Computed values

crystal  space group  functional  remark  E_form [eV atom⁻¹]
tetragonal Sn2Ge2SeS  P4mm  DFT (PBE)  doubtful: it includes the strain energy of another functional's geometry  0.0
LuTlSSe  R3m  MACE-MPA-0 (machine-learned potential)  -  -1.4